DFT results

Li2NiC2O6 (space group P21/c, monoclinic) / r²SCAN+U / nearest neighbours (C–O): 1.28 Å / nearest neighbours (Li–O): 1.95 Å / nearest neighbours (Ni–O): 2.07 Å
HgNpGe2O8 (space group C2/m) / r2SCAN / nearest neighbours (Ge–O): 1.72 Å / nearest neighbours (Hg–O): 1.99 Å / nearest neighbours (Np–O): 2.02 Å
VMnRbO4 (space group P63, hexagonal) / r²SCAN+U / nearest neighbours (V–O): 1.69 Å / nearest neighbours (Mn–O): 2.00 Å / nearest neighbours (Rb–O): 2.86 Å
SnBiSb (space group P3m1) / r²SCAN+rVV10 / nearest neighbours (Sn–Sb): 3.03 Å / nearest neighbours (Sn–Bi): 3.14 Å
MgTiPdZn (space group F-43m) / r2SCAN / nearest neighbours (Mg–Pd): 2.73 Å / nearest neighbours (Mg–Zn): 2.73 Å / nearest neighbours (Ti–Pd): 2.73 Å
Cr4AuGaC2 (space group P-6m2) / r2SCAN / nearest neighbours (Cr–C): 2.00 Å / nearest neighbours (Cr–Ga): 2.70 Å / nearest neighbours (Cr–Au): 2.80 Å
MnZn4OS4 (space group Cm, monoclinic) / r2SCAN / nearest neighbours (Zn–O): 1.98 Å / nearest neighbours (Zn–S): 2.32 Å / nearest neighbours (Mn–S): 2.36 Å
Pd9SrGe3 (space group C2/m, monoclinic) / r2SCAN / nearest neighbours (Pd–Ge): 2.45 Å / nearest neighbours (Sr–Pd): 3.12 Å
NiCs3Cl7 (space group P4/mbm, tetragonal) / r²SCAN+U+rVV10 / nearest neighbours (Ni–Cl): 2.23 Å / nearest neighbours (Cs–Cl): 3.41 Å
RbBe2PuCl8 (space group R-3) / r²SCAN+U / nearest neighbours (Be–Cl): 1.93 Å / nearest neighbours (Pu–Cl): 2.75 Å / nearest neighbours (Rb–Cl): 3.61 Å
BiTlRb2F6 (space group P21/c, monoclinic) / r2SCAN / nearest neighbours (Bi–F): 2.27 Å / nearest neighbours (Tl–F): 2.70 Å / nearest neighbours (Rb–F): 2.79 Å
Fr3Hg2Cl2F5 (space group I4/mmm) / r²SCAN+rVV10 / nearest neighbours (Hg–F): 2.22 Å / nearest neighbours (Hg–Cl): 2.51 Å / nearest neighbours (Fr–F): 3.13 Å